{"formula": "Si3N4", "sg": "P31c", "case": "α-Si3N4-type structure, in shear on (0001) along [-12-10], other stresses relaxed", "xc": "HSE06 on r2SCAN geometries", "remark": "the same calculation in r2SCAN missed its lab check; the indices depend on the axes' setting, which may be turned 180° about c from the usual one", "ideal shear strength τ_max (estimated at the strain where the r2SCAN stress peaks) [GPa]": 36.1}
{"formula": "alpha-aluminum(III) oxide", "case": "Mg at the Al position neighboring Ge at the Al position (MgAl–GeAl), lowest-energy structure taken separately for each charge", "xc": "DD-r2SCAN", "remark": "not checked against measurements", "relaxation volume in charge state +1 with the Fermi level at the valence band maximum [Å³]": 6.5, "relaxation volume ΔV_rel of the +1 charge state, Fermi energy at the conduction band edge [Å³]": 14.5}
{"formula": "wurtzite AlN", "sg": "P63mc", "case": "Al on N's site, net spin 1 μB at charge +3 and 0 μB at charge +2, in a metastable form at charge +2", "xc": "HISS", "remark": "one charge is never the lowest (negative U); this method missed its lab check", "(+3/+2) level relative to the valence band maximum [eV]": 3.02, "(+3/+2) level's depth below the conduction band minimum [eV]": 3.59}
{"formula": "Mg/Si co-substituted Al0.67Sc0.33N in the layered hexagonal phase, kept flat, with cation-site fractions of 2.08% and 2.08%, respectively", "case": "fully relaxed Al30Sc16SiMgN48 supercell, one special quasi-random structure", "xc": "r2SCAN+rVV10", "mean Bader charge on Al atoms [e]": 2.51, "mean Bader charge on Sc atoms [e]": 1.88, "mean Bader charge on Mg atoms [e]": 1.70, "mean Bader charge on Si atoms [e]": 3.12, "mean Bader charge on N atoms [e]": -2.29}